| Compound | Space group | Functional | Remark | Density of states N(E) averaged over approximately EF ± 0.2 eV [states/eV per atom] |
|---|---|---|---|---|
| TiCr₅In₂ | P4̄m2 | DFT (r2SCAN) | doubtful | 0.718 |